Simulation summary

At the AM05 level, Zr6Ni2ON in C2/m, #12 shows a DOS within ~0.4 eV of E_F of 0.641 states/eV per atom.